Computed values

formula	symmetry	method	volume [Å³/atom]
hafnium zirconium aluminum carbide HfZr₂AlC₄	Pmmm, #47	PBEsol	12.0